Calculated properties

9 µm thick 2H-C with a doping concentration of 2×10¹⁵ cm⁻³ / GGA-PBEsol / mixing enthalpy ΔH_mix relative to the binaries 22.8 meV/atom
4-µm-thick 2H-AlGaN₂ drift layer doped to 2.3 × 10¹⁶ cm⁻³ / GGA-PBEsol / mixing enthalpy ΔH_mix relative to the binaries 7.9 meV/atom